| formula | case | method | remark | 0 K bond dissociation energy [eV] |
|---|---|---|---|---|
| the gas-phase dissociation BMe(NH3) → BMe + NH3 | - | ωB97M-V//ωB97X-D3(BJ) | not checked against measurements | 0.30 |
| the gas-phase dissociation ZnH(OEt) → ZnH + OEt | - | r2SCAN-D4//ωB97X-D3(BJ) | not checked against measurements; a structure keeps a stray imaginary mode | 3.51 |
| gas-phase dissociation BH2Et → BH2 + C2H5 | - | CCSD(T)//ωB97X-D3(BJ) | not checked against measurements | 4.33 |
| the gas-phase dissociation n-C3F7 → C3F6 + F | parent molecule: heptafluoropropyl radical | r2SCAN-D4//ωB97X-D3(BJ) | not checked against measurements | 2.72 |